Experiment gives LaB6 (Pm-3m) a formation enthalpy of -400.4 kJ/mol, or -0.5928 eV/atom (298 K, solution calorimetry in Pt). According to HSE06 hybrid DFT, LaB$_6$ (lanthanum hexaboride) in Pm$\bar{3}$m has a formation energy of -0.6 eV atom⁻¹.